DFT results

According to LAK on r2SCAN geometries, an O atom (neighbours Ga at 1.88 Å (which has 5 O), Zn at 1.92 Å (4 O), Zn at 1.95 Å (4 O); 3.46 Å from the defect) at an O vacancy (charge +1; the missing O was bonded to 1 Ga and 2 Zn; nearest metals Zn at 1.8 Å, Zn at 2.6 Å, Ga at 3.5 Å, Zn at 3.6 Å and Zn at 3.6 Å) in amorphous InGaZnO4 (remark: not checked against measurements; a learned potential made the glass; it may ionize in a larger cell; this form is never the stable one in HSE06) has an isotropic component of the ¹⁷O hyperfine tensor of -78.0 MHz, a principal value of A(¹⁷O) with the smallest magnitude of -64.0 MHz, a principal value of A(¹⁷O) with the second-largest magnitude of -65.0 MHz and a ¹⁷O HFC tensor principal value of greatest magnitude of -103 MHz.